Computed values

At the PBE+D3(BJ) level, an indium substitutional on molybdenum (next to 6 Se) in trigonal WMoSe3Te (P3m1) (25% In) (remark: doubtful) shows a net spin moment of the cell of 0.082 μB and a largest spin moment on one atom of 0.027 μB.
According to GGA-PBE, a neutral fluorine vacancy (2-fold site) in hexagonal Y3SiF5 (P-62m) (27-atom cell) (remark: doubtful) has a net spin moment of the cell of 0.334 μB and a largest spin moment on one atom of 0.045 μB.
At the r²SCAN level, Hf substituting for V in Na3VO4 (I-42m) (under +2.4% of biaxial strain in the (001) plane, 1 in 4) shows a net spin moment of the cell of 1 μB and a largest spin moment on one atom of 0.210 μB.
At the GGA-PBE level, an oxygen substitutional on fluorine (site 5 of 6) in monoclinic NaAgF2 (Pm) (16.7% O) shows a net spin moment of the cell of 1 μB and a largest spin moment on one atom of 0.483 μB.
According to optB86b-vdW, a neutral molybdenum vacancy in hexagonal WMoO4 (P-6m2) (24-atom cell) has a net spin moment of the cell of 0.091 μB and a largest spin moment on one atom of 0.021 μB.
At the r²SCAN level, a nitrogen substitutional on oxygen (site 2 of 3) in rhombohedral Al2O3 (R3m) (under -2% of biaxial strain in the (0001) plane, 8.33% N) shows a net spin moment of the cell of 1 μB and a largest spin moment on one atom of 0.267 μB.
At the vdW-DF-cx level, a vanadium substitutional on tin (site 1 of 2) in rhombohedral MgCdSn2O6 (R3) (1 in 8) shows a net spin moment of the cell of 0.926 μB and a largest spin moment on one atom of 0.837 μB.
At the GGA-PBE level, a neutral Zr vacancy in ZnZrF6 (Fm-3m) (32-atom cell) shows a net spin moment of the cell of 4 μB and a largest spin moment on one atom of 0.403 μB.
According to GGA-PBE, a neutral nitrogen vacancy (site 5 of 6) in trigonal InAlN2 (P3m1) (36-atom cell) (remark: doubtful) has a net spin moment of the cell of 0.118 μB and a largest spin moment on one atom of 0.009 μB.
At the GGA-PBE level, a nitrogen substitutional on oxygen (site 3 of 6) in trigonal MgZn2O3 (P3m1) (5.56% N) shows a net spin moment of the cell of 1 μB and a largest spin moment on one atom of 0.433 μB.
At the GGA-PBEsol level, a neutral titanium vacancy in tetragonal BaSrTi2O6 (I4mm) (30-atom cell) (remark: doubtful: the moment doesn't fit the electron count, so bands are partly filled on this k-mesh) shows a net spin moment of the cell of 3.77 μB and a largest spin moment on one atom of 0.458 μB.
At the GGA-PBEsol level, a neutral oxygen vacancy (site 1 of 2) in monoclinic CuCrOS (Pm) (32-atom cell) shows a net spin moment of the cell of 0.002 μB and a largest spin moment on one atom of 2.699 μB.
According to GGA-PBE, a silicon substitutional on boron in low-pressure Mg3BN3 (1 in 8) has a net spin moment of the cell of 1 μB and a largest spin moment on one atom of 0.113 μB.
At the GGA-PBEsol level, Ag substituting for Pd in PdSeO4 (C2/c) (16.7% Ag) shows a net spin moment of the cell of 0.999 μB and a largest spin moment on one atom of 0.378 μB.
According to LDA, a neutral Bi vacancy (site 6 of 6) in Bi6Te5Se (P3m1) (36-atom cell) (remark: doubtful: the moment doesn't fit the electron count, so bands are partly filled on this k-mesh) has a net spin moment of the cell of 0.850 μB and a largest spin moment on one atom of 0.174 μB.
According to HSE, a neutral arsenic vacancy (site 2 of 3) in orthorhombic Al3PAs2 (C222) (24-atom cell) (remark: doubtful) has a net spin moment of the cell of 0.000 μB and a largest spin moment on one atom of 0.000 μB.
At the PBE+D3(BJ) level, an indium substitutional on molybdenum (site 1 of 4) in trigonal Mo4S5Se3 (P3m1) (1 in 12) (remark: doubtful: the moment doesn't fit the electron count, so bands are partly filled on this k-mesh) shows a net spin moment of the cell of 0.751 μB and a largest spin moment on one atom of 0.187 μB.
According to GGA-PBE, substitutional gallium in lonsdaleite (C) (P6_3/mmc) (1 in 72) (remark: doubtful) has a net spin moment of the cell of 0.087 μB and a largest spin moment on one atom of 0.015 μB.
According to r²SCAN, an antimony substitutional on tellurium (next to 3 Cd and 1 Mg) in trigonal MgCdTe2 (P3m1) (1 in 18) (remark: doubtful) has a net spin moment of the cell of 0.999 μB.
At the GGA-PBEsol level, a bromine substitutional on sulfur in tetragonal Li2AgNbS4 (P-42m) (6.25% Br) shows a net spin moment of the cell of 0.998 μB and a largest spin moment on one atom of 0.422 μB.
At the r²SCAN level, a neutral hafnium vacancy (site 1 of 2) in orthorhombic Hf3ZrO8 (Amm2) (24-atom cell) shows a net spin moment of the cell of 4 μB and a largest spin moment on one atom of 0.677 μB.
According to r²SCAN, a hafnium substitutional on tantalum in monoclinic TaNbO5 (Pm) (1 in 4) (remark: doubtful) has a net spin moment of the cell of 0.001 μB and a largest spin moment on one atom of 0.000 μB.
According to GGA-PBE, a neutral calcium vacancy in rhombohedral CaHfO2F2 (R3m) (24-atom cell) has a net spin moment of the cell of 2 μB and a largest spin moment on one atom of 0.391 μB.
According to r2SCAN+rVV10, a neutral sulfur vacancy in orthorhombic Rb2MnS2 (Ibam) (30-atom cell) (remark: not the ground state) has a net spin moment of the cell of 30 μB and a largest spin moment on one atom of 4.237 μB.
At the SCAN level, a neutral H interstitial in rutile MgF2 (P42/mnm) (24-atom cell) shows a net spin moment of the cell of 1 μB and a largest spin moment on one atom of 0.373 μB.
At the GGA-PBE level, a neutral nitrogen vacancy (site 7 of 8) in monoclinic Si5GeN8 (Pm) (42-atom cell) (remark: doubtful: the moment doesn't fit the electron count, so bands are partly filled on this k-mesh) shows a net spin moment of the cell of 0.556 μB and a largest spin moment on one atom of 0.037 μB.
At the revTPSS level, a neutral scandium vacancy (site 1 of 2) in orthorhombic Sc2InAl3N6 (Amm2) (24-atom cell) (remark: doubtful: the moment doesn't fit the electron count, so bands are partly filled on this k-mesh) shows a net spin moment of the cell of 1.875 μB and a largest spin moment on one atom of 0.424 μB.
According to r2SCAN+rVV10, a gallium substitutional on zinc (site 1 of 3) in trigonal Mg3Zn3S5Se (P3m1) (1 in 12) (remark: doubtful: the moment doesn't fit the electron count, so bands are partly filled on this k-mesh) has a net spin moment of the cell of 0.778 μB and a largest spin moment on one atom of 0.157 μB.
According to GGA-PBEsol, a neutral aluminum vacancy in wurtzite AlAs (36-atom cell) (remark: doubtful) has a net spin moment of the cell of 0.246 μB and a largest spin moment on one atom of 0.031 μB.
According to r²SCAN, a zinc substitutional on cobalt (4-fold site) in cubic Co5O8 (F-43m) (1 in 10) has a net spin moment of the cell of 0.010 μB and a largest spin moment on one atom of 2.680 μB.
According to PBE+D3(BJ), a tin substitutional on arsenic (site 2 of 5) in trigonal Al6As5Sb (P3m1) (1 in 20) (remark: doubtful: the moment doesn't fit the electron count, so bands are partly filled on this k-mesh) has a net spin moment of the cell of 0.537 μB and a largest spin moment on one atom of 0.137 μB.
At the GGA-PBEsol level, Ba substituting for K in KPd2O3 (R-3m) (1 in 8) shows a net spin moment of the cell of 1 μB and a largest spin moment on one atom of 0.200 μB.